At the DFT (PBE) level, KGdCr2O6 (P4/mmm) (-3% biaxial strain in the (001) plane) shows a strain normal to the (001) plane of 3.036 %. At the DFT (PBE) level, Ni9Ga3C (P4/mmm) (-1.5% biaxial strain in the (001) plane) shows a strain normal to the (001) plane of 1.979 %. At the DFT-LDA level, Ga4P3As (P-4m2, no. 115) (-1.6% isotropic strain within the (001) plane) shows a strain normal to the (001) plane of 1.415 %. At the DFT (PBEsol) level, BaLaCo2O6 (P4/mmm) (-1% biaxial strain in the (001) plane) shows a strain normal to the (001) plane of 1.252 %. At the DFT (PBE) level, Ga5PAs4 (I-4, no. 82) (-1.5% isotropic strain within the (001) plane) shows a strain normal to the (001) plane of 1.249 %. At the DFT (PBEsol) level, Zr2GeSiS2 (P-4m2, no. 115) (-0.8% isotropic strain within the (001) plane) shows a strain normal to the (001) plane of 0.478 %. According to DFT (PBEsol), ZrTiO4 (zirconium titanium oxide) (I-4m2, no. 119) (+1% isotropic strain within the (001) plane) has a strain normal to the (001) plane of -1.314 %. At the DFT (PBE) level, Hf2Zr3O10 (hafnium zirconium oxide) (I4/mmm, no. 139) (-0.5% isotropic strain within the (001) plane) shows a strain normal to the (001) plane of 0.180 %. At the DFT (PBEsol) level, IrO2 (iridium oxide) (P4_2/mnm, no. 136) (-0.75% isotropic strain within the (001) plane) shows a strain normal to the (001) plane of 0.504 %. According to DFT (r2SCAN), β-Mo2N (-1% isotropic strain within the (001) plane) has a strain normal to the (001) plane of 1.173 %. At the DFT (PBEsol) level, HfSn3Se8 (hafnium tin selenide) (I-42m, no. 121) (+1.5% isotropic strain within the (001) plane) shows a strain normal to the (001) plane of -1.442 %. According to DFT (PBEsol), intermetallic Y5Ni2Bi (I4/mcm, no. 140) (-1.2% isotropic strain within the (001) plane) has a strain normal to the (001) plane of 1.963 %. According to DFT (PBEsol), BaMn2As2 (barium manganese arsenide) (I4/mmm, no. 139) (-1% isotropic strain within the (001) plane) has a strain normal to the (001) plane of 0.939 %. According to DFT (r2SCAN), La2ScAlO6 (lanthanum scandium aluminum oxide) (I4/m, no. 87) (+2% isotropic strain within the (001) plane) has a strain normal to the (001) plane of -1.221 %. At the DFT (PBEsol) level, SrAgNiAs2 (strontium silver nickel arsenide) (I-4m2, no. 119) (+2% isotropic strain within the (001) plane) shows a strain normal to the (001) plane of -2.260 %. According to DFT (PBEsol), cristobalite-type BPO4 (I-4) (+1.6% biaxial strain in the (001) plane) has a strain normal to the (001) plane of -0.845 %. According to DFT (PBE), HfZrTiSiO8 (I-4m2) (+1.6% biaxial strain in the (001) plane) has a strain normal to the (001) plane of -1.000 %. At the DFT (r2SCAN) level, W2Mo2GeSi7 (P4mm) (-1.2% biaxial strain in the (001) plane) shows a strain normal to the (001) plane of 0.453 %. According to DFT (r2SCAN), RbSr3AsSe2 (P4/mmm, no. 123) (-2% isotropic strain within the (001) plane) has a strain normal to the (001) plane of 0.397 %. At the DFT (PBE) level, ScAlN2 (scandium aluminum nitride) (P4/mmm, no. 123) (-2% isotropic strain within the (001) plane) shows a strain normal to the (001) plane of 1.486 %. According to DFT (PBE), kesterite-type Cu2MgSnS4 (+2% isotropic strain within the (001) plane) has a strain normal to the (001) plane of -2.557 %. At the DFT (PBE) level, Mn3Co2Ni (P4/mmm) (-0.8% biaxial strain in the (001) plane) shows a strain normal to the (001) plane of 0.831 %. According to DFT (PBE), beta-cristobalite SiO2 (I-42d, no. 122) (+1% isotropic strain within the (001) plane) has a strain normal to the (001) plane of -0.349 %. At the DFT (r2SCAN) level, CuAu-ordered Ga2AsSb (-1.2% isotropic strain within the (001) plane) shows a strain normal to the (001) plane of 1.010 %.